First-principles data

- PbZrO3 (Pbam), Ta on Zr's site: DD-RSH-CAM (remark: this charge state isn't settled) nearest-neighbor Ta-O distance (charge state +1) 1.91 Å, Δr(Ta) from the lattice site, q = +1 0.02 Å, nearest-neighbor Ta-O distance (charge state 0) 1.94 Å, Δr(Ta) from the lattice site, q = 0 0.06 Å, nearest-neighbor Ta-O distance (charge state -3) 1.97 Å, Δr(Ta) from the lattice site, q = -3 0.37 Å